## TeSe2 in P43212, no. 96, (110) biaxial strain, ε = +1%
AM05 results
remark: doubtful
conduction-band effective mass: 0.24 m₀